Computed values

At the rev-vdW-DF2 level, W3VS8 in Pmm2 shows a density of states within about 0.4 eV of the Fermi energy of 0.234 states/eV per atom.
At the PBEsol level, Co8NbTi3 in P-4m2 shows a density of states within about 0.4 eV of the Fermi energy of 1.433 states/eV per atom.
At the LAK level, substitutional germanium on the silicon site (next to 6 Co and 3 Ti) in CoTiSi in P-62m (dopant: Ge, 16.7%) shows a density of states within about 0.4 eV of the Fermi energy of 0.631 states/eV per atom.
At the AM05 level, a neutral tantalum-on-aluminum antisite defect (next to 8 Al, 2 Nb and 2 Ta) in ordered Ta0.5Nb0.5Al3 in C2/m (24-atom host supercell) shows a density of states within about 0.4 eV of the Fermi energy of 0.293 states/eV per atom.
At the SCAN level, Al5BO in C2 shows a density of states within about 0.4 eV of the Fermi energy of 0.092 states/eV per atom.
At the PBE level, a neutral nitrogen vacancy in Ti2CN in R-3m (28-atom host supercell) shows a density of states within about 0.4 eV of the Fermi energy of 0.305 states/eV per atom.
At the r2SCAN+rVV10 level, a neutral Mo-on-Nb antisite in NbMoSe3Te in P3m1 (24-atom cell) shows a density of states within about 0.4 eV of the Fermi energy of 0.352 states/eV per atom.
At the r2SCAN+D3(BJ) level, substitutional phosphorus on the sulfur site in MoTaSSe3 in P3m1 (1 out of 4) shows a density of states within about 0.4 eV of the Fermi energy of 0.344 states/eV per atom.
According to r2SCAN, CuAl3Sc4 in Im-3m has a density of states within about 0.4 eV of the Fermi energy of 0.602 states/eV per atom, a shear modulus (VRH average) of 46.77 GPa, a Hill-averaged Young's modulus of 118.3 GPa, an ω_max(Γ) of the simulation cell of 359.1 cm-1 and a Poisson's ratio (Voigt–Reuss–Hill average) of 0.265.
According to vdW-DF2, substitutional barium on the cesium site in ordered Cs0.25Rb0.75 in Fm-3m (1 out of 8) has a density of states within about 0.4 eV of the Fermi energy of 0.796 states/eV per atom.
According to PBE+D3(BJ), Pd4TiTe6Se4 in P3m1 has a density of states within about 0.4 eV of the Fermi energy of 0.497 states/eV per atom.
At the WC level, C substituting for N in HfZrN2 in P-6m2 (5.56% C) shows a density of states within about 0.4 eV of the Fermi energy of 0.258 states/eV per atom.